Formula & Symmetry & Case & Functional & Change in total magnetic moment of the cell on adding one Cu atom [μ_B] \\
\hline
orthorhombic BeSiN$_{2}$ & No. 33 & copper interstitial (Cu$_\text{i}$) & DFT (r2SCAN) & 1 \\